DFT results

Compound, Space group, Functional, Direct absorption edge (α = 1 μm⁻¹) [eV], Calculated offset of the absorption onset above the band gap [eV], Direct absorption edge (α = 10 μm⁻¹) [eV], α_dir(589 nm) [per μm], Ideal PCE at 0.5 μm absorber thickness (direct transitions only) [%]
BaSrCu4V4O16, I-42d, r²SCAN shifted to the HSE06 gap, 3.57, 0.01, 3.97, 0.00, 0.9
CsLiMnCl4, P21/m, r²SCAN+U+rVV10 shifted to the HSE06 gap, 5.55, 0.07, 6.57, 0.00, 0.0
RbNaZrCl6, P-31c, r²SCAN+rVV10 shifted to the HSE06 gap, 5.22, 0.03, 5.31, 0.00, 0.0
C8H16N2O6Zn, P21/c, r²SCAN+rVV10 shifted to the HSE06 gap, 6.13, 0.16, 7.56, 0.00, 0.0
CoVO3, P-1, r²SCAN+U shifted to the HSE06 gap, 2.77, 0.03, 3.68, 0.00, 7.2
Co3(C2O4)(SeO3)2, C2/m, r²SCAN+U shifted to the HSE06 gap, 3.95, 0.31, 5.33, 0.00, 0.2
LiAg(BF4)2, P-3m1, r²SCAN shifted to the HSE06 gap, 8.93, 2.64, 9.63, 0.00, 0.0
Ba3Mn2Ge4O14, C2, r²SCAN+U shifted to the HSE06 gap, 3.51, 0.28, 4.59, 0.00, 1.3
K2BiInO4, P2/m, r²SCAN shifted to the HSE06 gap, 3.46, 0.78, 3.95, 0.00, 1.2
ZnPuF6·3H2O, C2/c, r²SCAN shifted to the HSE06 gap, 4.02, 0.05, 5.22, 0.00, 0.0
K2PtRh2O6, C2/m, r²SCAN shifted to the HSE06 gap, 3.41, 0.23, 3.51, 0.00, 1.5
Ag2Si2O5, Pbcn, r²SCAN shifted to the HSE06 gap, 3.42, 0.56, 5.37, 0.00, 1.7
Cs3AcV2O8, P-3m1, r²SCAN shifted to the HSE06 gap, 5.15, 0.00, 5.39, 0.00, 0.0
RaSr3Mn4O12, P-6m2, r²SCAN+U shifted to the HSE06 gap, 3.57, 0.11, 3.78, 0.00, 1.0
SrCuF4, I41/a, r²SCAN shifted to the HSE06 gap, 5.36, 0.00, 5.42, 0.00, 0.0
KCr(SeO4)2, C2/m, r²SCAN shifted to the HSE06 gap, 4.91, 0.32, 6.26, 0.00, 0.0
EuCuF6, R-3, r²SCAN shifted to the HSE06 gap, 3.95, 0.07, 4.33, 0.00, 0.0
Fe3(PO4)2(OH)3, Pbcn, r²SCAN+U shifted to the HSE06 gap, 3.53, 0.02, 4.15, 0.00, 1.1
InF3, Pnma, r²SCAN shifted to the HSE06 gap, 5.57, 0.05, 6.60, 0.00, 0.0
K2NaBO3, C2, r²SCAN shifted to the HSE06 gap, 5.63, 1.02, 6.29, 0.00, 0.0
CoGaCrO4, P4122, r²SCAN+U shifted to the HSE06 gap, 4.22, 0.28, 4.44, 0.00, 0.0
Rb2CdNp3O12, C2/c, r²SCAN shifted to the HSE06 gap, 2.94, 0.04, 4.29, 0.00, 1.4
Ba2Be2O(BO3)2, P-6c2, r²SCAN shifted to the HSE06 gap, 5.96, 0.39, 6.82, 0.00, 0.0
Lu6NpO12, R-3, r²SCAN shifted to the HSE06 gap, 3.95, 0.21, 4.41, 0.00, 0.1
Rb2HfO3, Cmcm, r²SCAN shifted to the HSE06 gap, 5.65, 0.60, 6.27, 0.00, 0.0
PbCo2V2O8, I41cd, r²SCAN+U shifted to the HSE06 gap, 3.67, 0.07, 3.82, 0.00, 0.7
NaPaBrCl4, C2/m, r²SCAN+rVV10 shifted to the HSE06 gap, 4.44, 1.39, 6.14, 0.00, 0.4
AmP3O9, C2221, r²SCAN shifted to the HSE06 gap, 3.68, 0.06, 8.08, 0.00, 0.3
C6H14N8O2, C2/c, r²SCAN+rVV10 shifted to the HSE06 gap, 6.60, 0.09, 6.69, 0.00, 0.0
CaLaCrTiO6, Pc, r²SCAN+U shifted to the HSE06 gap, 4.12, 0.51, 4.32, 0.00, 0.0
FeC4O4·2H2O, R-3, r²SCAN+U+rVV10 shifted to the HSE06 gap, 2.98, 0.03, 3.17, 0.00, 4.4
Ba2Cr2Ti4O13, C2/m, r²SCAN+U shifted to the HSE06 gap, 3.96, 0.32, 4.39, 0.00, 0.2